Computed values

| formula | space group | case | method | remark | result |
|---|---|---|---|---|---|
| AlIn2GaO6 | R3 | -1.5% biaxial strain in the (0001) plane | PBEsol | - | energy relative to the unstrained cell 6.266 meV/atom; mean in-plane stress, positive in tension -6.147 GPa |
| Y-Ag compound YAg$_2$ | I4/mmm | sheared by +1.5% between the [110] and [001] axes | MACE-MPA-0 (machine-learned potential) | - | energy relative to the unstrained cell 0.501 meV/atom; shear stress 0.490 GPa |
| Al2PAs | R3m | -1.2% biaxial strain in the (11-20) plane | PBE+D4 | - | energy relative to the unstrained cell 3.236 meV/atom; mean in-plane stress, positive in tension -2.029 GPa |
| InGa5N4As2 | Cm | -1.5% uniaxial strain along [010] | MACE-MPA-0 (machine-learned potential) | - | energy relative to the unstrained cell 0.961 meV/atom; uniaxial stress, positive in tension -1.270 GPa |
| BiGeSbTe₄ | - | 2D sheet, under an in-plane biaxial strain of -2% | PBE | - | energy relative to the unstrained cell 6.141 meV/atom; mean in-plane stress, positive in tension -2.230 N/m |
| orthorhombic perovskite BaTiO$_3$ | - | +1.2% (100) biaxial strain | SevenNet-l3i5 (machine-learned potential) | - | energy relative to the unstrained cell 1.217 meV/atom; mean in-plane stress, positive in tension 1.147 GPa |
| Ga$_2$Al$_3$As$_4$Sb | R3m | +3.6% (10$\bar{1}$0) biaxial strain | PET-OMat-S (machine-learned potential) | - | energy relative to the unstrained cell 23.54 meV/atom; mean in-plane stress, positive in tension 3.985 GPa |
| rock-salt CaTe | Fm-3m | -2% uniaxial strain along [001] | WC | - | energy relative to the unstrained cell 3.847 meV/atom; uniaxial stress, positive in tension -2.045 GPa |
| CoNi$_2$Si$_6$ (cobalt nickel silicide) | P$\bar{3}$m1 | sheared by +2.25% between the [1$\bar{1}$00] and [0001] axes | SevenNet-l3i5 (machine-learned potential) | - | energy relative to the unstrained cell 0.515 meV/atom; shear stress 0.569 GPa |
| rutile SnO$_2$ | - | -1.5% uniaxial deformation along [001] | PBEsol | - | energy relative to the unstrained cell 2.607 meV/atom; uniaxial stress, positive in tension -4.663 GPa |
| AuGa3 | Amm2 | +3% biaxial strain in the (001) plane | PBEsol | doubtful | energy relative to the unstrained cell 5.859 meV/atom |
| ordered Sn$_{0.5}$Si$_{0.5}$O$_2$ | P2 | +2.4% equibiaxial strain in (010), other strain components zero | MACE-MPA-0 (machine-learned potential) | - | energy relative to the unstrained cell 4.526 meV/atom; mean in-plane stress, positive in tension 1.803 GPa |